Computed values

r2SCAN predicts that a neutral gold vacancy in AlAuHf (space group P-6m2) (supercell size: 36 atoms) (remark: doubtful) has an electronic density of states near the Fermi level (within about 0.4 eV) of 0.499 states/eV per atom.
rev-vdW-DF2 predicts that calcium replacing yttrium (5-fold site) in Ir3Y5 (space group Cc) (on 1 of 20 sublattice sites) has an electronic density of states near the Fermi level (within about 0.4 eV) of 0.670 states/eV per atom.
HSE06+D3 gives an isolated sheet of Bi2S2Te (space group R3m) (2-layer) a computed smallest direct gap of 0.921 eV.
PBEsol predicts that BaBiCa2PbSSb (space group I4mm) has a heat of formation of -1.02 eV atom⁻¹.
BEEF-vdW gives the (1 1 0) face of Al5Fe4Ni (space group P4/mmm) (t_film = 6.1 Å) a magnetization M of 0.63 Bohr magnetons per atom.
HSE06 predicts that the (0 1 0) face of Co4Ir3 (space group P-1) (t_film = 10.4 Å) (remark: doubtful: it includes the strain energy of another functional's geometry) has an E_surf of 1.66 J/m².
HISS predicts that platinum replacing nickel in Ni2ScTi (space group P4/mmm) (dopant: Pt, 6.25%) has an electronic density of states near the Fermi level (within about 0.4 eV) of 0.502 states/eV per atom.
PBEsol predicts that V2MoGe6 (space group C222) has a computed band gap Eg of 0.00 eV.